Computed values

When a bilayer of WSiGeN4 (N-Si-N-W-N-Ge-N from the bottom) on WSi2N4 midway between AbBcBbA BaAcAaB and AbBcBbA CbBaBbC stacking (stacking written from the bottom layer up, anion sites capitalized, lattice mismatch fully accommodated by strain) is calculated with HSE06-D3(BJ) on r2SCAN+rVV10 geometries (remark: not checked against measurements; sensitive to the layer spacing, which this method didn't relax), the ΔE relative to AbBcBbA BaAcAaB stacking is 56.49 meV per unit cell.
When a bilayer of MoSiGeN4 (N-Si-N-Mo-N-Ge-N from the bottom) on MoSi2N4 in AbBcBbA CbBaBbC stacking (sites lettered from the bottom, anions in capitals, strained to a common lattice) is calculated with rev-vdW-DF2 (remark: not checked against measurements), the ΔE relative to AbBcBbA BaAcAaB stacking is 42.45 meV per unit cell, the vertical distance between the nearest atomic planes of adjacent layers is 3.128 Å, the potential step ΔV (upper minus lower vacuum) is -572.5 mV, the wavenumber of the rigid-layer shear mode is 8.5 cm⁻¹ and the wavenumber of the rigid-layer breathing mode is 28.8 cm⁻¹.